DFT results

monoclinic ZrO2 (space group P21/c), Mg on Zr's site next to Nb on Zr's site, charge -1 / r2SCAN (remark: such values missed their lab check) / initial-state O 1s core-level binding-energy shift relative to the perfect crystal (single atom 2.9 Å from the defect center, highest value among 3 inequivalent sites at that distance) -0.45 eV / initial-state ΔBE(O 1s) vs. defect-free crystal (single atom at r = 3.0 Å from defect center) -0.03 eV / initial-state ΔBE(O 1s) vs. defect-free crystal (single atom at r = 3.2 Å from defect center) 0.17 eV / initial-state ΔBE(O 1s) vs. defect-free crystal (single atom at r = 3.6 Å from defect center) 0.15 eV / initial-state ΔBE(O 1s) vs. defect-free crystal (single atom at r = 3.9 Å from defect center) -0.65 eV / O 1s binding energy shift from the defect-free crystal in the initial-state approximation, for one atom 4.1 Å from the defect centre (lower value of 2 site types at this distance) -0.65 eV
HfZrO4 (space group Pc), Mg on Hf's site next to Ti on Hf's site, polar orthorhombic phase, Hf and Zr in alternate (001) planes, charge -2 / r2SCAN (remark: such values missed their lab check) / initial-state ΔBE(O 1s) vs. defect-free crystal (single atom at r = 4.1 Å from defect center) -0.65 eV